Relaxed structures from a DFT study of the reaction Zn(C2H5)2* → Zn(C2H5)* + C2H5* on Mo(110) precovered with 5.3 Br per nm²

They can include metastable forms and reference structures, such as a clean host or a free molecule. Learned potentials proposed many of the starting structures, and made any amorphous part.

A slab (Br6Mo64), relaxed in rev-vdW-DF2 with the first 32 atoms held:
70
Lattice="10.9074 0 0 -3.6358 10.2836 0 0 0 25" pbc="T T F"
Mo 0 0 6
Mo 2.727 0 6
Mo 5.454 0 6
Mo 8.181 0 6
Mo -0.909 2.571 6
Mo 1.818 2.571 6
Mo 4.545 2.571 6
Mo 7.272 2.571 6
Mo -1.818 5.142 6
Mo 0.909 5.142 6
Mo 3.636 5.142 6
Mo 6.363 5.142 6
Mo -2.727 7.713 6
Mo 0 7.713 6
Mo 2.727 7.713 6
Mo 5.454 7.713 6
Mo 0.909 1.285 8.226
Mo 3.636 1.285 8.226
Mo 6.363 1.285 8.226
Mo 9.089 1.285 8.226
Mo 0 3.856 8.226
Mo 2.727 3.856 8.226
Mo 5.454 3.856 8.226
Mo 8.181 3.856 8.226
Mo -0.909 6.427 8.226
Mo 1.818 6.427 8.226
Mo 4.545 6.427 8.226
Mo 7.272 6.427 8.226
Mo -1.818 8.998 8.226
Mo 0.909 8.998 8.226
Mo 3.636 8.998 8.226
Mo 6.363 8.998 8.226
Mo 7.257 2.58 10.415
Mo 5.468 7.704 10.416
Mo 2.727 0 10.48
Mo 5.463 0.003 10.451
Mo 8.18 0.001 10.482
Mo -0.901 2.566 10.484
Mo 1.831 2.56 10.455
Mo 4.541 2.584 10.47
Mo -1.811 5.13 10.464
Mo 0.909 5.141 10.484
Mo 6.362 5.143 10.466
Mo 3.629 5.153 10.464
Mo -0.012 7.724 10.454
Mo 2.719 7.718 10.484
Mo 8.183 7.699 10.471
Mo 7.262 10.282 10.452
Mo 3.678 1.277 12.565
Mo 9.013 1.355 12.561
Mo 0.061 3.829 12.592
Mo 5.54 3.817 12.575
Mo 1.758 6.453 12.591
Mo 7.183 6.468 12.578
Mo 3.711 8.93 12.56
Mo -1.86 9.006 12.566
Mo 0.898 1.282 12.733
Mo 6.325 1.296 12.66
Mo 2.727 3.876 12.73
Mo 8.169 3.889 12.657
Mo -0.905 6.409 12.727
Mo 4.555 6.392 12.66
Mo 0.92 9 12.731
Mo 6.402 8.989 12.66
Br 10.125 0.381 14.748
Br 2.599 9.905 14.747
Br 2.544 2.051 14.776
Br -1.234 4.549 14.768
Br 3.047 5.739 14.772
Br -0.722 8.231 14.775
